Computed values

Crystal & Space group & Case & Method & Change in total magnetic moment [μ_B] \\
\hline
Ba3Ti2O7 & Fmm2 & neutral Ti vacancy, Ti-rich & r2SCAN & 0.0 \\
NbV$_{3}$O$_{8}$ & Cm & neutral Nb vacancy, Nb-rich & r2SCAN+U & 1 \\